Computed values

When Hf₂Rh₉Sn (P4/mmm, tetragonal) is calculated with DFT-r2SCAN, the σ_abs/V for a small spherical nanoparticle in water at λ = 400–700 nm is 12 μm²/μm³ and the σ_abs/V for a small spherical nanoparticle in water at λ = 700–1350 nm is 3.1 μm²/μm³. When La₃Ag₃In₈ (Immm, orthorhombic) is calculated with DFT-r2SCAN, the σ_abs/V for a small spherical nanoparticle in water at λ = 400–700 nm is 13 μm²/μm³ and the σ_abs/V for a small spherical nanoparticle in water at λ = 700–1350 nm is 3.6 μm²/μm³. When Mn₂ZrAl (Fm3̄m, cubic) is calculated with DFT-r2SCAN, the σ_abs/V for a small spherical nanoparticle in water at λ = 400–700 nm is 20 μm²/μm³ and the σ_abs/V for a small spherical nanoparticle in water at λ = 700–1350 nm is 5.7 μm²/μm³. When LaCu₆Al₅ (Fddd, orthorhombic) is calculated with DFT-r2SCAN, the σ_abs/V for a small spherical nanoparticle in water at λ = 400–700 nm is 12 μm²/μm³ and the σ_abs/V for a small spherical nanoparticle in water at λ = 700–1350 nm is 3.8 μm²/μm³. When Pd2PtBi (Pmma) is calculated with DFT-r2SCAN, the σ_abs/V for a small spherical nanoparticle in water at λ = 400–700 nm is 14 μm²/μm³ and the σ_abs/V for a small spherical nanoparticle in water at λ = 700–1350 nm is 3.5 μm²/μm³. When ZrV₂B₄ (Immm, orthorhombic) is calculated with DFT-r2SCAN, the σ_abs/V for a small spherical nanoparticle in water at λ = 400–700 nm is 13 μm²/μm³ and the σ_abs/V for a small spherical nanoparticle in water at λ = 700–1350 nm is 4.6 μm²/μm³. When L12 HfAl₃ is calculated with DFT-r2SCAN, the σ_abs/V for a small spherical nanoparticle in water at λ = 400–700 nm is 16 μm²/μm³ and the σ_abs/V for a small spherical nanoparticle in water at λ = 700–1350 nm is 4.8 μm²/μm³. When TiVCAs (P63mc) is calculated with DFT-r2SCAN, the σ_abs/V for a small spherical nanoparticle in water at λ = 400–700 nm is 14 μm²/μm³ and the σ_abs/V for a small spherical nanoparticle in water at λ = 700–1350 nm is 4.5 μm²/μm³. When Ti2CrRh (P4/mmm) is calculated with DFT-r2SCAN, the σ_abs/V for a small spherical nanoparticle in water at λ = 400–700 nm is 11 μm²/μm³ and the σ_abs/V for a small spherical nanoparticle in water at λ = 700–1350 nm is 3.8 μm²/μm³. When YSc2Sn (P4/mmm) is calculated with DFT-r2SCAN, the σ_abs/V for a small spherical nanoparticle in water at λ = 400–700 nm is 19 μm²/μm³ and the σ_abs/V for a small spherical nanoparticle in water at λ = 700–1350 nm is 8.1 μm²/μm³. We ran DFT-r2SCAN on CaZn₂Al₃ (P6/mmm, hexagonal) and found that its σ_abs/V for a small spherical nanoparticle in water at λ = 400–700 nm is 11 μm²/μm³ and its σ_abs/V for a small spherical nanoparticle in water at λ = 700–1350 nm is 3.9 μm²/μm³. When Zr₅Sb₃Se (P6₃/mcm, hexagonal) is calculated with DFT-r2SCAN, the σ_abs/V for a small spherical nanoparticle in water at λ = 400–700 nm is 18 μm²/μm³ and the σ_abs/V for a small spherical nanoparticle in water at λ = 700–1350 nm is 4.7 μm²/μm³.